crystal & space group & system & functional & remark & result \\
\hline
Hf3AlP & Cmcm & - & HSE06 hybrid DFT & - & density of states within about 0.4 eV of the Fermi level 0.488 states/eV per atom \\
VSn2S6 & R-3 & - & rVV10 & - & elastic constant C33 35.75 GPa; elastic constant C44 10.49 GPa; Poisson's ratio (Hill average) 0.285 \\
Pd$_2$Cu$_2$InSn(1 0 0) surface & #107 & thickness t = 5.6 Å & r2SCAN meta-GGA & - & surface energy 1.11 J/m² \\
SiSn(1 0 0) surface & #53 & 6.3 Å slab, dangling bonds saturated with H & HSEsol+SOC & - & calculated smallest direct gap 1.594 eV \\
NiCuC$_4$N$_4$ & - & isolated sheet & r2SCAN meta-GGA & - & largest spin moment on one atom 0.669 μB \\
Zr$_3$Ti$_2$S$_{10}$ & #2 & point defect P$_{S}$ (site 3 of 5), 1/20 substitution & rVV10 & - & substitution energy 2.53 eV \\
Pd$_6$Sn$_2$Si(10$\bar{1}$0) surface & #189 & thickness t = 6.0 Å & r2SCAN meta-GGA & - & work function 4.59 eV \\
MnPdPtO$_6$ & #149 & - & TASK & - & calculated band gap 1.09 eV \\
CdO & P63/mmc & (0001) surface, 7.1 Å film & TASK & - & electron affinity 3.35 eV \\
GaAl$_3$N$_2$P$_2$(0 1 0) surface & #8 & thickness t = 3.5 Å & DFT-LDA & doubtful: it includes the strain energy of another functional's geometry & surface energy 0.65 J/m² \\
TiGa(0 0 1) surface & #141 & thickness t = 14.4 Å & HSE06 hybrid DFT & doubtful: it includes the strain energy of another functional's geometry & surface energy 1.46 J/m² \\
BaAg$_2$SiSe$_2$Te$_2$ & #42 & point defect Cl$_{Se}$, 1/8 substitution & HSE06 hybrid DFT & doubtful & substitution energy 0.77 eV \\